Simulation summary

Zn₃Cr₃O₈ [R-3m] | Boltzmann equation in r2SCAN+U (remark: without scattering by electrons or spins) | ratio of κ_ph along the most conductive direction to that along the least conductive (300 K, Boltzmann equation, r²SCAN+U): 1.34 | minimum over directions of the lattice thermal conductivity κ_l at 300 K from Boltzmann transport using r2SCAN with a Hubbard U correction: 13.31 W m-1 K-1 | average lattice thermal conductivity at 300 K from the Boltzmann transport equation with r2SCAN+U: 16.33 W m-1 K-1 | κ_l,avg at T = 300 K and grain size d = 50 nm from r²SCAN+U: 6.5 W m-1 K-1
scandium carbodiimide (Sc₂(CN₂)₃) [R-3c] | DFT-r2SCAN | electron DOS mass: 8.66 m₀ | hole density-of-states effective mass: 13.73 m₀ | minimum energy separation to the next conduction band for states near the CBM: 0.00 eV | lightest principal electron mass: 0.99 m₀ | effective electron mass m_n* in the direction of largest mass: 4.94 m₀ | energy separation between the CBM and the opposite-spin conduction band edge: 0.00 eV